intermetallic Cu3Ag3Sn2 (#11), periodic 2/2 multilayer / r2SCAN / mean bond length at the Cu site for 12-fold coordination 2.815 Å / mean bond length at the Ag site for 12-fold coordination 2.910 Å